Within LAK on r²SCAN geometries, an O atom (bonded to 1 Ga and 3 Zn; 3.59 Å from the defect) at interstitial H (charge -1; as a hydroxyl; nearest metals Zn at 2.5 Å, Ga at 2.8 Å, In at 2.9 Å, Zn at 3.0 Å and Ga at 3.1 Å) in amorphous InGaZnO4 (cooled at 270 K/ps) (remark: such values missed their lab check; a learned potential made the glass; metals trap two of the electrons, and in HSE06 such forms are almost never as stable as charge +1; includes a lasting rearrangement of the glass) is found to have a quadrupole coupling C_Q of ¹⁷O of -2.17 MHz.